Computed values

LaMn3O12Ti4 (space group Im-3), (1 1 0)-oriented surface | r2SCAN | surface energy: 1.3 J m-2
O6ScTi8 (space group P2/c), (1 0 0)-oriented surface | r2SCAN | surface energy: 1.7 J m-2
Cs3ZnF5 (space group I4/mcm), (101) surface | r2SCAN | surface energy: 0.3 J m-2
CaPt2Al2 (space group I4/mmm), (101) surface | r2SCAN | surface energy: 1.3 J m-2
Ca2ZrO4 (space group Pmc21), (011) surface | r2SCAN | surface energy: 1.3 J m-2
Sc5SbTe5 (space group C2/m), (20-1) surface | r²SCAN+rVV10 | surface energy: 0.6 J m-2
MnCo5Pt4 (space group C2), (001) surface | r2SCAN | surface energy: 1.7 J m-2
Cu5KSi3 (space group Cmcm), (0 2 1)-oriented surface | r2SCAN | surface energy: 0.9 J m-2